We ran GGA-PBEsol on YCoGe$_{2}$ (yttrium cobalt germanide) (space group Cmcm, no. 63) (remark: not checked against measurements) and found that its (ħω_p,a)² is 24.2 eV², its ħ²ω_p² (Drude, E ∥ b) is 7.73 eV² and its cc component of the squared intraband plasma frequency, (ħω_p,cc)² is 31.2 eV².